When InAlPAs [Pmm2] (+4.5% shear strain between [100] and [001]) is calculated with PBEsol+D3(BJ), the hole mass (harmonic mean over directions) is 0.206 m_e, the energy relative to the unstrained cell is 6.881 meV/atom and the shear stress is 2.097 GPa. When CdSnS2 [P4mm] is calculated with PBE (remark: doubtful: it includes the strain energy of another functional's geometry), the energy of formation is -0.25 eV/atom. When AlBNAs [P3m1, No. 156] is calculated with LAK, the density of states within about 0.4 eV of the Fermi level is 0.227 states/eV per atom. We ran r2SCAN on CaC2-type LuC$_{2}$ and found that its theoretical band gap is 0.00 eV. As measured, LuC2 (I4/mmm) has a band gap of 0 eV (a metal, no gap). When Bi$_{2}$TeSe [P3m1, No. 156] (+0.75% isotropic strain within the (0001) plane) is calculated with GFN1-xTB (tight binding), the volume is 28.7 Å³/atom. We ran SCAN on PbLaTi$_{2}$O$_{6}$ [R32, No. 155] (remark: doubtful: it includes the strain energy of another functional's geometry) and found that its energy of formation is -3.13 eV/atom. When PbHgSeTe [R3m, No. 160] is calculated with AM05, the energy of formation is -0.31 eV/atom. When PbTiO$_{2}$S [P4/mmm, No. 123] is calculated with r2SCAN (remark: without LO-TO splitting), the top optical phonon is 393 cm-1. When Li$_{16}$Sb$_{2}$N$_{8}$O [R$\bar{3}$, No. 148] is calculated with GLLB-SC, the theoretical band gap is 4.34 eV. When LiZn$_{5}$O$_{3}$F$_{5}$ [R3m, No. 160] is calculated with LDA, the theoretical smallest direct gap is 1.820 eV. When Al2TaNbO8 [Cm] is calculated with HSE06@PBE, the theoretical smallest direct gap is 5.038 eV. We ran MACE-MPA-0 (machine-learned potential) on Mn$_{6}$IrPt [P$\bar{6}$m2, No. 187] and found that its bulk modulus is 103 GPa. We ran PBE on B3 AlP and found that its shear modulus (Hill average) is 47.13 GPa, its Young's modulus (Hill average) is 118.8 GPa, its elastic constant C11 is 125.7 GPa, its elastic constant C12 is 61.30 GPa and its elastic constant C44 is 60.84 GPa. We ran r2SCAN on a 2D form of Sb$_{2}$Se$_{2}$Te (remark: doubtful) and found that its ionization energy is 5.57 eV. When InGaAlP$_{3}$ [Cm, No. 8] ((100) in-plane biaxial strain of +1.5%, no out-of-plane cell relaxation) is calculated with r2SCAN, the mean electron mass is 0.13 m_e. We ran PBEsol on S [Pm$\bar{3}$m, No. 221] (remark: doubtful) and found that its mean Fermi velocity is 15.22 10⁵ m/s. We ran PBE+D3(BJ) on As2Cl2SbV [P3m1] and found that its density is 5.253 g/cm³, its mean distance to the nearest neighbour is 2.672 Å, its lattice constant a is 3.290 Å, its lattice constant c is 13.27 Å and its mean distance from the V site to its 6 nearest neighbours is 2.466 Å. When CrB-type CaSi [Cmcm] (at 8 GPa) is calculated with PET-OMat-S (machine-learned potential), the lowest optical phonon at the zone centre (negative if imaginary) is 175.4 cm⁻¹. We ran LDA on Li$_{2}$H$_{2}$PCl [Amm2, No. 38] and found that its density of states within about 0.2 eV of the Fermi level is 0.092 states/eV per atom. When rhombohedral MoS$_{2}$ (+1.2% strain applied along the [11$\bar{2}$0] axis) is calculated with PET-OMat-S+D3(BJ) (machine-learned potential), the energy relative to the unstrained cell is 1.350 meV/atom and the uniaxial stress, positive in tension is 2.139 GPa. We ran HSE06 on epsilon-FeSi [P2$_{1}$3, No. 198] (remark: doubtful: the step to a band edge, which was taken from another method's bands, may not hold here) and found that its theoretical band gap is 1.43 eV. In experiments on FeSi (P213), the band gap is 0.04 eV (approximate, correlated semiconductor, low-temperature gap). When AlBN$_{2}$ [P3m1, No. 156] (+3% isotropic strain within the (0001) plane) is calculated with PBEsol, the volume is 8.6 Å³/atom. When ZrSiO$_{4}$ [P$\bar{4}$2$_{1}$m, No. 113] is calculated with LAK, the energy of formation is -3.12 eV/atom. In the lab, ZrSiO4 (zircon, I41/amd) shows a formation enthalpy of -2033.4 kJ/mol. When GeCSi$_{10}$ [Cm, No. 8] (strained +3.38% in shear between [010] and [001]) is calculated with GFN1-xTB (tight binding) (remark: without LO-TO splitting), the top optical phonon is 603 cm-1.